Computed values

[hybrid DFT (HSE06)] Al2In4N3P3 in Cm, no. 8, neutral indium vacancy (VIn) (next to 3 N and 1 P), 36-atom cell, from the pure elements (remark: doubtful: it includes the strain energy of another functional's geometry): defect formation enthalpy ΔHf = 3.52 eV
[DFT (r2SCAN)] Al2LaSc in Fm-3m, no. 225, neutral lanthanum vacancy (VLa), 32-atom cell, from the pure elements: defect formation enthalpy ΔHf = 0.83 eV
[DFT (r2SCAN)] AuBaSn in Imm2, no. 44, neutral interstitial oxygen (O_i), 24-atom cell, from the pure elements: defect formation enthalpy ΔHf = -3.06 eV
[SevenNet-l3i5 (machine-learned potential)] BaH4O3 in Pmc21, no. 26, neutral oxygen vacancy (VO) (4-fold site), 32-atom cell, from the pure elements: defect formation enthalpy ΔHf = 3.71 eV
[r²SCAN+D3(BJ)-ATM] ordered Ga1.5Al0.5NAs in Pm, no. 6, neutral nitrogen vacancy (VN) (next to 2 Al and 2 Ga), 32-atom cell, from the pure elements (remark: doubtful: it includes the strain energy of another functional's geometry): defect formation enthalpy ΔHf = 1.18 eV
[rev-vdW-DF2] SnBr2 in Pnma, neutral Br interstitial, 24-atom cell, Sn-rich: defect formation enthalpy ΔHf = 2.69 eV
[DFT (r2SCAN)] MgCdZn2Se4 in P3m1, neutral Cd-on-Mg antisite, 32-atom cell, from the pure elements: defect formation enthalpy ΔHf = 1.45 eV
[MACE-MPA-0 (machine-learned potential)] InAl2BP4 in R3m, neutral P-on-Al antisite (site 1 of 2), 32-atom cell, from the pure elements: defect formation enthalpy ΔHf = 2.27 eV